DFT results

Compound & Case & Theory & Remark & Core-level Ga 2p binding-energy shift (relative to its element's mean in the defect-free film, mean over 10 sites where that is Ga) [eV] & Core-level Ga 2p binding-energy shift (relative to its element's mean in the defect-free film, lowest of 10 sites where that is Ga) [eV] & Core-level Ga 2p binding-energy shift (relative to its element's mean in the defect-free film, highest of 10 sites where that is Ga) [eV] & Core-level In 3d binding-energy shift (relative to its element's mean in the defect-free film, mean over 11 sites where that is In) [eV] & Core-level In 3d binding-energy shift (relative to its element's mean in the defect-free film, lowest of 11 sites where that is In) [eV] & Core-level In 3d binding-energy shift (relative to its element's mean in the defect-free film, highest of 11 sites where that is In) [eV] \\
\hline
amorphous InGaZnO4 of low density (5.53 g/cm³) & metal atom (of those within 4 Å) whose 1s level changes most at interstitial H (charge +1) & r²SCAN ΔSCF & not checked against measurements; a learned potential made the glass; without the cell's charged background, about 0.2 eV higher per unit of positive charge; some sites include a lasting rearrangement of the glass & 0.27 & -0.13 & 0.72 & 0.23 & -0.28 & 0.70 \\